When carbon diselenide (CSe2) (P4_2/mnm) is calculated with HSE12s (remark: doubtful), the electron band mass is 1.10 m0.
When BeCu2GeS4 (I-4) (-1.5% biaxial strain in the (001) plane, other dimensions held) is calculated with HSE12s, the computed lowest direct band-gap energy E_dir is 2.868 eV and the 50th-percentile optical transition energy is 7.179 eV.
When TaWIrCo5 (Amm2) is calculated with r2SCAN, the formation enthalpy is -0.08 eV per atom.
When cadmium metagermanate (CdGeO3) (R-3c) is calculated with PBEsol, the electron band mass is 0.18 m0.
When Ga6NP4As (P3m1) (at 7.5 gigapascals) is calculated with r2SCAN, the average volume per atom is 17.8 Å³ per atom.
When LaNi2TaO6 (R3) is calculated with CHGNet 0.3.0 (machine-learned potential), the G_H is 41.15 GPa, the Young's modulus (Voigt–Reuss–Hill average) is 110.8 GPa, the single-crystal elastic constant C11 is 192.4 GPa, the single-crystal elastic constant C12 is 108.1 GPa, the single-crystal elastic constant C13 is 85.72 GPa and the single-crystal elastic constant C33 is 152.9 GPa.
We ran HSE06+D3 on SrAl2SnO6 (P-3m1) and found that its bulk modulus B is 160 GPa.
When Ba2Lu2O5 (C2/m) is calculated with LDA (VWN), the computed E_g is 3.04 eV.
We ran N12-SX on AuSnBi (I4mm) (remark: doubtful) and found that its mean Fermi velocity ⟨v_F⟩ is 10.84 10⁵ m/s.
When CoNiCu4Al4 (Cm) (+1% uniaxial strain along [001], other dimensions held) is calculated with r2SCAN, the DOS within ~0.2 eV of E_F is 0.512 states/eV per atom, the E_strained − E_unstrained is 0.744 meV/atom and the σ_uniaxial (tensile > 0) is 1.986 GPa.
We ran PET-MAD-S 1.6 (machine-learned potential) on ScHf3C2Te2 (P-6m2) and found that its G_H is 99.03 GPa, its Young's modulus (Voigt–Reuss–Hill average) is 236.4 GPa, its highest Gamma-point phonon wavenumber of the calculated cell is 539.6 cm^-1, its energy relative to the ordered P3m1 structure is 0.796 meV/atom, its Poisson's ratio (Hill) is 0.194 and its v_L (polycrystal) is 5.066 km/s.
We ran SevenNet-0 (machine-learned potential) on BaSrTe2O8 (P-3m1) and found that its lowest ω_opt(Γ) (< 0 if imaginary) is -64.81 cm^-1.